Formula	System	Functional	Remark	Result
Si DB with three Si nearest neighbours near the interface of Si(001)/SiO2/HfO2	0.6 Å into the Si from interface 4, the lower (001) face of Si against SiO2, total charge 0, reaction: Si• + H2O → Si-OH + H	r2SCAN+rVV10	one path at one site in one model; the released atom ends up bonded, not free; not checked against measurements	energy of the initial state relative to the neutral dangling bond alone and H2O in the gas -0.30 eV; energy of the transition state relative to the neutral dangling bond alone and H2O in the gas 0.84 eV; energy of the final state relative to the neutral dangling bond alone and H2O in the gas -0.04 eV
arsenic dangling bond backed by two gallium atoms in the vicinity of the interface of Al2O3 with arsenic-terminated GaAs(001)	0.7 Å into the GaAs from interface 1, the upper As-terminated (001) face of GaAs against Al2O3, total charge 0, reaction: among the atoms of As• + H2O, a step that breaks O-H and forms As-H and Al-O	HSE06	one path at one site in one model; the reactants have a lower arrangement; not checked against measurements	energy of the initial state relative to the neutral dangling bond alone and H2O in the gas -0.58 eV
Si dangling bond (backed by two Si and one O) near the interface of SiO2 on Si(001) (model 3)	0.7 Å into the Si from interface 2, total charge 0, reaction: Si• + H2O → Si-OH + H	r2SCAN+rVV10	one path at one site in one model; the released atom ends up bonded, not free; an end point may not be fully relaxed; not checked against measurements	energy of the initial state relative to the neutral dangling bond alone and H2O in the gas 0.63 eV; energy of the transition state relative to the neutral dangling bond alone and H2O in the gas 0.69 eV; energy of the final state relative to the neutral dangling bond alone and H2O in the gas -0.35 eV
SiO2 on biaxially strained Si0.75Ge0.25(001) (in-plane lattice constant of Si)	Si dangling bond (backed by two Si and one Ge, a model of the Pb1 centre) near the interface, 1.0 Å into the Si0.75Ge0.25 from interface 1, total charge 0, reaction: Si• + H2O → Si-OH + H	r2SCAN+rVV10	one path at one site in one model; the released atom ends up bonded, not free; an end point may not be fully relaxed; not checked against measurements	energy of the initial state relative to the neutral dangling bond alone and H2O in the gas -0.52 eV; energy of the transition state relative to the neutral dangling bond alone and H2O in the gas 1.39 eV; energy of the final state relative to the neutral dangling bond alone and H2O in the gas -0.49 eV
a Si dangling bond (backed by one Ge, one O and one Si) near the interface of HfO2/SiO2 on Si0.5Ge0.5(001) strained to Si	0.7 Å into the Si0.5Ge0.5 from interface 1, the upper (001) face of Si0.5Ge0.5 against SiO2, total charge 0, reaction: Si• + H2O → Si-OH + H	r2SCAN+rVV10	one path at one site in one model; the released atom ends up bonded, not free; not checked against measurements	energy of the initial state relative to the neutral dangling bond alone and H2O in the gas -1.85 eV; energy of the transition state relative to the neutral dangling bond alone and H2O in the gas 0.08 eV
near-interface Si dangling bond with three Si back-bonds at Al2O3/Si(001)	0.5 Å into the Si from interface 2, the lower (001) face of Si against Al2O3, total charge 0, reaction: Si• + H2O → Si-OH + H	r2SCAN	one path at one site in one model; the released atom ends up bonded, not free; the start was held apart, and is no minimum; the path dips below its start; not checked against measurements	energy of the initial state relative to the neutral dangling bond alone and H2O in the gas -0.18 eV
unsaturated bond on a Si atom bonded to three C atoms, close to the interface of Al2O3 on 4H-SiC(0001)	0.8 Å into the 4H-SiC from interface 1, the Si face, (0001), of 4H-SiC against Al2O3, total charge 0, reaction: Si• + H2O → Si-OH + H	HISS	one path at one site in one model; an end point may not be fully relaxed; not checked against measurements	energy of the initial state relative to the neutral dangling bond alone and H2O in the gas 0.01 eV
Ga dangling bond with two As and one O back-bond near the Al2O3/cation-terminated In0.5Ga0.5As(001) interface	0.5 Å into the In0.5Ga0.5As from interface 1, the upper cation-terminated (001) face of In0.5Ga0.5As against Al2O3, total charge 0, reaction: Ga• + H2O → Ga-OH + H	HISS	one path at one site in one model; the dangling bond's spin starts on another atom; the released atom ends up bonded, not free; the reactants have a lower arrangement; not checked against measurements	energy of the initial state relative to the neutral dangling bond alone and H2O in the gas -0.42 eV